1. monoclinic CdZn3Se2Te2 in Pm, no. 6, at a pressure of 1.5 GPa: r2SCAN meta-GGA (remark: doubtful) orientationally averaged effective hole mass (harmonic average) 0.477 m_0
2. karrooite (MgTi2O5) in Cmcm, +1% biaxial strain in the (100) plane: SCAN (remark: doubtful) orientationally averaged effective hole mass (harmonic average) 1.116 m_0
3. PbGeSi2N4O2 in P1: DFT (PBE) orientationally averaged effective hole mass (harmonic average) 2.251 m_0
4. AuCuO4F2, free-standing 2D crystal: LDA+U (remark: doubtful) orientationally averaged effective hole mass (harmonic average) 2.765 m_0